Simulation summary

substitutional F on the O site in amorphous Ga-Zn-O (Ga:Zn = 2:1) (3-fold O site, pre-defect distances 1.84/1.88 Å to Ga and 1.96 Å to Zn) was studied in HISS (remark: a learned potential made the glass; not checked against measurements; one site in one model; includes a lasting rearrangement of the glass), where its Fermi level, counted upwards from the conduction band minimum, at which the ion takes two electrons and parts into a neutral O vacancy and a distant ion (charge +1) equals -0.05 eV.

the reaction 1/2 [RuCl2(CO)3]2(g) + 5/3 Al(C2H5)3(g) → RuAl(s) + 2/3 AlCl3(g) + 5 C2H4(g) + 3 CO(g) + 5/2 H2(g) was studied in ωB97M(2) with measured sublimation enthalpies and rev-vdW-DF2's formation energy of the solid (remark: the same calculation in ωB97M-V missed its lab check), where its 298 K reaction enthalpy equals 3.37 eV.